formula; system; method; result
an isolated pair of neutral N and Ca atoms; lowest electronic state found; scalar-relativistic r²SCAN; "highest occupied orbital energy (0.35 Å apart) -4.19 eV; highest occupied orbital energy (0.4 Å apart) -3.27 eV; highest occupied orbital energy (0.45 Å apart) -1.78 eV; highest occupied orbital energy (0.6 Å apart) -2.46 eV; highest occupied orbital energy (0.7 Å apart) -2.40 eV; highest occupied orbital energy (0.8 Å apart) -2.32 eV"
an isolated pair of neutral Zn and In atoms; lowest electronic state found; scalar-relativistic r²SCAN; "highest occupied orbital energy (1.3 Å apart) -5.16 eV; highest occupied orbital energy (1.4 Å apart) -4.95 eV; highest occupied orbital energy (1.5 Å apart) -4.77 eV; highest occupied orbital energy (1.6 Å apart) -4.53 eV; highest occupied orbital energy (1.8 Å apart) -4.23 eV; highest occupied orbital energy (2 Å apart) -3.99 eV"
an isolated pair of neutral C and Nb atoms; lowest electronic state found; scalar-relativistic r²SCAN; highest occupied orbital energy (1.5 Å apart) -3.79 eV
an isolated pair of neutral Ca and Ni atoms; lowest electronic state found; scalar-relativistic r²SCAN; "highest occupied orbital energy (1.1 Å apart) -3.62 eV; highest occupied orbital energy (1.2 Å apart) -3.56 eV; highest occupied orbital energy (1.3 Å apart) -3.55 eV; highest occupied orbital energy (1.4 Å apart) -3.58 eV; highest occupied orbital energy (1.5 Å apart) -3.63 eV; highest occupied orbital energy (1.6 Å apart) -3.69 eV"
isolated neutral Al–Re atom pair; lowest electronic state identified; scalar-relativistic r²SCAN; "highest occupied orbital energy (0.25 Å apart) -5.93 eV; highest occupied orbital energy (0.3 Å apart) -6.17 eV; highest occupied orbital energy (0.35 Å apart) -6.35 eV; highest occupied orbital energy (0.4 Å apart) -6.14 eV; highest occupied orbital energy (0.45 Å apart) -5.36 eV; highest occupied orbital energy (0.5 Å apart) -5.77 eV"
neutral Li atom interacting with a second neutral Li atom in vacuum; lowest electronic state identified; scalar-relativistic r²SCAN; "highest occupied orbital energy (2 Å apart) -3.46 eV; highest occupied orbital energy (2.2 Å apart) -3.37 eV"
an isolated pair of neutral Co and Re atoms; lowest electronic state found; scalar-relativistic r²SCAN; "highest occupied orbital energy (0.3 Å apart) -5.86 eV; highest occupied orbital energy (0.35 Å apart) -6.09 eV; highest occupied orbital energy (0.4 Å apart) -5.72 eV; highest occupied orbital energy (0.45 Å apart) -4.88 eV; highest occupied orbital energy (0.5 Å apart) -4.59 eV; highest occupied orbital energy (0.6 Å apart) -4.11 eV"
isolated neutral F–Cr atom pair; lowest electronic state identified; scalar-relativistic r²SCAN; "highest occupied orbital energy (0.9 Å apart) -3.67 eV; highest occupied orbital energy (1 Å apart) -3.90 eV; highest occupied orbital energy (1.1 Å apart) -3.54 eV; highest occupied orbital energy (1.2 Å apart) -3.60 eV; highest occupied orbital energy (1.3 Å apart) -3.85 eV; highest occupied orbital energy (1.4 Å apart) -4.19 eV"
isolated neutral H–Mn atom pair; lowest electronic state identified; scalar-relativistic r²SCAN; "highest occupied orbital energy (0.6 Å apart) -4.77 eV; highest occupied orbital energy (0.7 Å apart) -4.68 eV; highest occupied orbital energy (0.8 Å apart) -4.55 eV; highest occupied orbital energy (0.9 Å apart) -4.41 eV; highest occupied orbital energy (1 Å apart) -4.29 eV; highest occupied orbital energy (1.1 Å apart) -4.19 eV"
isolated neutral Y–Pb atom pair; lowest electronic state identified; scalar-relativistic r²SCAN; "highest occupied orbital energy (2.4 Å apart) -3.98 eV; highest occupied orbital energy (2.6 Å apart) -3.76 eV"